At the DFT (r2SCAN) level, interstitial boron (Bᵢ) in cubic BN (charge +3, Td symmetry, atom: the defect's B, with 4 N and 6 B as neighbours) shows a single-atom (Einstein) wavenumber (stiffest axis, with all other atoms held) of 811 cm-1, a single-atom (Einstein) wavenumber (middle axis, with all other atoms held) of 805 cm-1 and a single-atom (Einstein) wavenumber (softest axis, with all other atoms held) of 799 cm-1.
According to HSE06 at r²SCAN's lattice, a pair made of germanium at a substitutional site and nitrogen at a substitutional site (Ge_C–N_C) in cubic diamond (C) (charge 0, Cs symmetry, atom: the defect's N, with 2 C and 1 Ge as neighbours) has a single-atom (Einstein) wavenumber (stiffest axis, with all other atoms held) of 1069 cm-1.
According to DFT (r2SCAN), a sodium dopant on an indium site (Na_In) in bixbyite In₂O₃ (space group Ia3̄) (charge 0, C2 symmetry, atom: the defect's O, with 1 O, 1 Na and 2 In as neighbours) has a single-atom (Einstein) wavenumber (stiffest axis, with all other atoms held) of 598 cm-1, a single-atom (Einstein) wavenumber (middle axis, with all other atoms held) of 346 cm-1 and a single-atom (Einstein) wavenumber (softest axis, with all other atoms held) of 345 cm-1.
According to HSE06 at r²SCAN's lattice, a pair made of a chlorine dopant on a carbon site and a scandium dopant on a silicon site (Cl_C–Sc_Si) in 4H-SiC (space group P6₃mc) (4H polytype, charge -1, C1 symmetry, atom: the defect's Cl, with 3 Si and 1 Sc as neighbours) has a single-atom (Einstein) wavenumber (stiffest axis, with all other atoms held) of 358 cm-1.